DFT results

Within r2SCAN+rVV10, trigonal MoSn3S7Te (space group #156) is found to have a density of 4.881 g/cm³, a mean distance to the nearest neighbour of 2.568 Å, a lattice constant a of 3.612 Å, a lattice constant c of 24.21 Å and a mean distance from the Mo site to its 6 nearest neighbours of 2.488 Å. Within HSE06, Zn7HgSe7Te (space group P3m1) is found to have a theoretical smallest direct gap of 1.141 eV. cubic copper(I) oxide (Cu2O) (space group #225) was studied in PBEsol, where its theoretical band gap equals 0.00 eV. Experimentally, Cu2O (Pn-3m) has a band gap of 2.0 eV (0 K). Within PBEsol, orthorhombic tridymite (silicon dioxide) (space group #20) (+2% uniaxial strain parallel to [100]) is found to have a theoretical band gap of 5.55 eV. As measured, unstrained SiO2 (phase not stated) has a band gap of 9.0 eV (indirect). LaNa3Te3 (space group R-3) was studied in r2SCANh, where its onset of strong absorption (10 per μm) equals 3.476 eV, its reflectance at 589 nm equals 17.08 %, its refractive index at 589 nm equals 2.409, its extinction coefficient at 589 nm equals 0.000, its refractive index at 193 nm equals 1.804 and its extinction coefficient at 193 nm equals 1.872. Within LDA, MoSeTe (space group Cm) (-1.5% biaxial strain in the (100) plane, other dimensions held) is found to have a hole mass (harmonic mean over directions) of 1.315 m_e, an energy relative to the unstrained cell of 6.468 meV/atom and a mean in-plane stress, positive in tension of -3.199 GPa. monoclinic InAl3STe5 (space group #8) was studied in HSE06, where its theoretical band gap equals 1.51 eV. Within r2SCAN, CsZnAlP2 (space group C2/m) is found to have a mean electron mass of 0.37 m_e. Within PBEsol, monoclinic Zr7TiSi8 (space group #8) is found to have a density of states within about 0.4 eV of the Fermi level of 0.321 states/eV per atom. Within r2SCAN, CoNi6Sb (space group P4/mmm) is found to have a volume of 11.6 Å³/atom. monoclinic Sn3S2Se (space group #15) was studied in PET-OMAD-S (machine-learned potential), where its volume equals 24.5 Å³/atom. Within PET-MAD-S 1.6 (machine-learned potential), tetragonal La12In3Al (space group #123) is found to have an energy of formation of -0.33 eV/atom. Within GW (G0W0 from r2SCAN), triclinic C12H24N2S2 (space group #2) (P = 3 GPa) is found to have a theoretical band gap of 4.14 eV. cubic Cs2AuRhCl6 (space group #225) was studied in r2SCAN, where its onset of strong absorption (10 per μm) equals 1.370 eV, its reflectance at 589 nm equals 47.04 %, its refractive index at 589 nm equals 2.047, its extinction coefficient at 589 nm equals 2.485, its refractive index at 193 nm equals 1.758 and its extinction coefficient at 193 nm equals 0.265. A-type yttria (space group #164) (-3% strain along the [11-20] axis, no transverse cell relaxation) was studied in HSE06, where its theoretical band gap equals 5.88 eV. In the lab, unstrained Y2O3 (cubic, Ia-3) shows a band gap of 5.6 eV. orthorhombic scandia (Sc2O3) (space group #61) (+2.4% (100) biaxial strain) was studied in GW (G0W0 from r2SCAN), where its theoretical smallest direct gap equals 6.295 eV. In experiments on unstrained Sc2O3 (cubic, Ia-3), the band gap is 6.0 eV.